Sr2MnCrO6 (P4/mmm) | r2SCAN+U | Im ε$_{inter}$ at ħω = 3 eV: 6.9 | Im ε$_{inter}$ at ħω = 5 eV: 3.9
Ca$_2$Ni$_3$CuAs$_4$ (#115) | r²SCAN | Im ε$_{inter}$ at ħω = 0.5 eV: 67 | Im ε$_{inter}$ at ħω = 0.75 eV: 50 | Im ε$_{inter}$ at ħω = 1 eV: 37 | Im ε$_{inter}$ at ħω = 1.25 eV: 21 | Im ε$_{inter}$ at ħω = 1.5 eV: 13 | Im ε$_{inter}$ at ħω = 2 eV: 6.9
HfTaMn (#107) | r²SCAN | Im ε$_{inter}$ at ħω = 3 eV: 25 | Im ε$_{inter}$ at ħω = 5 eV: 10
IrPdIn2 (Fm-3m) | r²SCAN | Im ε$_{inter}$ at ħω = 0.5 eV: 32 | Im ε$_{inter}$ at ħω = 0.75 eV: 26 | Im ε$_{inter}$ at ħω = 1 eV: 8.9 | Im ε$_{inter}$ at ħω = 1.25 eV: 7.2 | Im ε$_{inter}$ at ħω = 1.5 eV: 7.4 | Im ε$_{inter}$ at ħω = 2 eV: 9.9
TiTaCrRu (#99) | r²SCAN | Im ε$_{inter}$ at ħω = 0.5 eV: 35 | Im ε$_{inter}$ at ħω = 0.75 eV: 25 | Im ε$_{inter}$ at ħω = 1 eV: 22 | Im ε$_{inter}$ at ħω = 1.25 eV: 21 | Im ε$_{inter}$ at ħω = 1.5 eV: 20 | Im ε$_{inter}$ at ħω = 2 eV: 24
Mo$_2$Fe (#140) | r²SCAN | Im ε$_{inter}$ at ħω = 3 eV: 30 | Im ε$_{inter}$ at ħω = 5 eV: 12
SnTaSe$_2$ (#5) | r²SCAN | Im ε$_{inter}$ at ħω = 3 eV: 8.4 | Im ε$_{inter}$ at ħω = 5 eV: 9.0
ZrMoC$_2$ (#166) | r²SCAN | Im ε$_{inter}$ at ħω = 0.5 eV: 13 | Im ε$_{inter}$ at ħω = 0.75 eV: 33 | Im ε$_{inter}$ at ħω = 1 eV: 44 | Im ε$_{inter}$ at ħω = 1.25 eV: 38 | Im ε$_{inter}$ at ħω = 1.5 eV: 30 | Im ε$_{inter}$ at ħω = 2 eV: 16
Ba$_6$S$_5$F (#12) | r2SCAN+rVV10 | Im ε$_{inter}$ at ħω = 0.5 eV: 1.1 | Im ε$_{inter}$ at ħω = 0.75 eV: 0.35 | Im ε$_{inter}$ at ħω = 1 eV: 0.19 | Im ε$_{inter}$ at ħω = 1.25 eV: 0.14 | Im ε$_{inter}$ at ħω = 1.5 eV: 0.13 | Im ε$_{inter}$ at ħω = 2 eV: 0.09
YbPdZn (#62) | r²SCAN | Im ε$_{inter}$ at ħω = 0.5 eV: 100 | Im ε$_{inter}$ at ħω = 0.75 eV: 69 | Im ε$_{inter}$ at ħω = 1 eV: 42 | Im ε$_{inter}$ at ħω = 1.25 eV: 28 | Im ε$_{inter}$ at ħω = 1.5 eV: 22 | Im ε$_{inter}$ at ħω = 2 eV: 17
LaCo2As2 (P4/nmm) | r²SCAN | Im ε$_{inter}$ at ħω = 0.5 eV: 54 | Im ε$_{inter}$ at ħω = 0.75 eV: 31 | Im ε$_{inter}$ at ħω = 1 eV: 23 | Im ε$_{inter}$ at ħω = 1.25 eV: 16 | Im ε$_{inter}$ at ħω = 1.5 eV: 15 | Im ε$_{inter}$ at ħω = 2 eV: 14
HfGaAl (#65) | r²SCAN | Im ε$_{inter}$ at ħω = 3 eV: 22 | Im ε$_{inter}$ at ħω = 5 eV: 12
NbNiRu (#38) | r²SCAN | Im ε$_{inter}$ at ħω = 3 eV: 28 | Im ε$_{inter}$ at ħω = 5 eV: 11
TaNb2Mo (F-43m) | r²SCAN | Im ε$_{inter}$ at ħω = 3 eV: 22 | Im ε$_{inter}$ at ħω = 5 eV: 18
Ba$_2$MgAl$_2$ (#12) | r²SCAN | Im ε$_{inter}$ at ħω = 3 eV: 9.3 | Im ε$_{inter}$ at ħω = 5 eV: 3.3
SrCa$_5$Ag$_6$ (#10) | r²SCAN | Im ε$_{inter}$ at ħω = 3 eV: 4.3 | Im ε$_{inter}$ at ħω = 5 eV: 2.8